DFT results

Formula  Symmetry  Case  Method  Remark  Result  lab value
F₂O₆PtTe₂  P3̄, No. 147  -  LDA (VWN)  -  density of states within about 0.4 eV of the Fermi energy 0.407 states/eV per atom  -
Co₇Ge₄Ni  C2/m, No. 12  -  HSE03  -  density of states within about 0.4 eV of the Fermi energy 0.233 states/eV per atom; spin polarization P close to the Fermi level -0.04 %; maximum local spin moment 1.796 μB  -
LuAu2  P6/mmm  -  AM05+SOC  -  density of states within about 0.4 eV of the Fermi energy 0.560 states/eV per atom  -
CoSiTi  Pnma, No. 62  -2% [100] uniaxial strain  LAK  -  density of states within about 0.4 eV of the Fermi energy 0.703 states/eV per atom  -
CoPtRu₅W₅  Imm2, No. 44  -  r2SCAN meta-GGA  -  density of states within about 0.4 eV of the Fermi energy 0.802 states/eV per atom  -
RuCo3Si8  Cmmm  at 8 GPa  r2SCAN meta-GGA  -  density of states within about 0.4 eV of the Fermi energy 0.363 states/eV per atom  -
Fe₄MnPt₃  Pm, No. 6  +2% (001) biaxial strain  r2SCAN meta-GGA  -  density of states within about 0.4 eV of the Fermi energy 0.687 states/eV per atom; spin polarization P close to the Fermi level 0.65 %  -
Cu₃LaO₄  Pm3̄n, No. 223  under 12 GPa pressure  r2SCAN+D3(BJ)-ATM  -  density of states within about 0.4 eV of the Fermi energy 0.383 states/eV per atom  -
C14 Cr₂Ti  P6₃/mmc, No. 194  under 9 GPa pressure  DFT-LDA  -  density of states within about 0.4 eV of the Fermi energy 0.773 states/eV per atom  -
FePt3  I4/mmm  -  r2SCAN meta-GGA  not the ground state  density of states within about 0.4 eV of the Fermi energy 0.900 states/eV per atom; maximum local spin moment 3.537 μB; orbital moment of the most magnetic element 0.084 μB  FePt3 (phase not stated): ordered moment = 3.3 μB (for Fe)
Sc6SnGeO4  C2/m  -  DFT (PBEsol)  -  density of states within about 0.4 eV of the Fermi energy 0.465 states/eV per atom  -
AlCeGa₃Ni  Cmcm, No. 63  -  DFT-LDA  -  density of states within about 0.4 eV of the Fermi energy 1.567 states/eV per atom  -
Ge₂NbNi  P4/nmm, No. 129  alternating spin-up and spin-down (001) planes  DFT (PBEsol)  -  density of states within about 0.4 eV of the Fermi energy 0.599 states/eV per atom; maximum local spin moment 0.258 μB; ΔE relative to the ferromagnetic (FM) start -4.33 meV per Ni atom  -
Al₈IrNi₂Rh₄Ru  Imm2, No. 44  -  r2SCAN meta-GGA  -  density of states within about 0.4 eV of the Fermi energy 0.359 states/eV per atom  -
Ca₅CrNi₂O₈  P4/mmm, No. 123  -  r2SCAN meta-GGA  -  density of states within about 0.4 eV of the Fermi energy 0.160 states/eV per atom; spin polarization P close to the Fermi level -47.89 %; maximum local spin moment 2.822 μB  -
AsBiIn₂Zr₁₂  Fm3̄, No. 202  -  r2SCAN meta-GGA  doubtful: the average over energy may be far from the value at the Fermi level itself, and can even change the other way  density of states within about 0.4 eV of the Fermi energy 1.087 states/eV per atom  -
Al₆As₂N₃P  P3m1, No. 156  -  DFT (PBEsol)  -  density of states within about 0.4 eV of the Fermi energy 0.104 states/eV per atom  -
Sr3CaAu6Ag2  F222  at 2 GPa  r2SCAN meta-GGA  -  density of states within about 0.4 eV of the Fermi energy 0.334 states/eV per atom  -
F₆MoZn  P4/mmm, No. 123  ordered P4/mmm structure with 33% unlike-atom pairs  DFT-LDA  -  density of states within about 0.4 eV of the Fermi energy 0.405 states/eV per atom; spin polarization P close to the Fermi level 43.53 %; maximum local spin moment 1.294 μB  -
CoAuCu4Sn6  P-3m1  -  DFT (PBEsol)  -  density of states within about 0.4 eV of the Fermi energy 0.432 states/eV per atom  -
SrMnIrAs2  F222  +1.6% uniaxial strain along [001], other dimensions held  optPBE-vdW  -  density of states within about 0.4 eV of the Fermi energy 0.533 states/eV per atom; maximum local spin moment 2.738 μB; E(ε) − E(0) 1.188 meV atom⁻¹; σ (uniaxial, tension positive) 1.318 GPa  -
orthorhombic NiSiTi  -  shear strain of +2.4% between the [010] and [001] directions  TASK  -  density of states within about 0.4 eV of the Fermi energy 0.425 states/eV per atom  -
B₂FeOs₂Zr  Cmmm, No. 65  120° spiral spin structure  DFT-LDA  -  density of states within about 0.4 eV of the Fermi energy 0.800 states/eV per atom; maximum local spin moment 0.785 μB  -
Ti7Cr6  R-3m  -  AM05  -  density of states within about 0.4 eV of the Fermi energy 1.224 states/eV per atom  -
PbGe5Se8  C2/m  -  HSE06 hybrid DFT  -  density of states within about 0.4 eV of the Fermi energy 0.394 states/eV per atom  -
C₁₂H₁₆Cl₂AuN₄O₂  P1̄, No. 2  under 8 GPa pressure  r2SCAN+D4  doubtful: the average over energy may be far from the value at the Fermi level itself, and can even change the other way  density of states within about 0.4 eV of the Fermi energy 0.071 states/eV per atom  -
CuPdRh₆  C2/m, No. 12  ε_biax = +1.5% in the (001) plane, all other strains zero  HISS  -  density of states within about 0.4 eV of the Fermi energy 0.801 states/eV per atom  -
WSe3  P-421m  -  DFT-LDA  -  density of states within about 0.4 eV of the Fermi energy 0.631 states/eV per atom  -
Mo₄Pd₅Pt₃  C2, No. 5  -  DFT (PBEsol)  -  density of states within about 0.4 eV of the Fermi energy 0.627 states/eV per atom  -
ordered TaSe₀.₂₅S₂.₇₅  Pm, No. 6  +1% (010) biaxial strain  DFT-LDA  -  density of states within about 0.4 eV of the Fermi energy 0.196 states/eV per atom  -
As₄NbScTi₄Zr₂  Amm2, No. 38  -  HSE06 hybrid DFT  -  density of states within about 0.4 eV of the Fermi energy 0.435 states/eV per atom  -
Nb5B6  Cmmm  +1% uniaxial strain along [010]  mBEEF  -  density of states within about 0.4 eV of the Fermi energy 0.284 states/eV per atom  -